First-principles data

Crystal  Case  Theory  Remark  Segregation energy from the film's middle (negative if favorable) [eV per Al]
unsupported (001) nanosheet comprising 6 cationic layers of m-HfO2 (P21/c)  2×1 cell, bare, doped with 1 Al for Hf and 1 interstitial H per 53 Å² cell, dopants in the second cation layer  r2SCAN+rVV10  this method missed its lab check  -0.317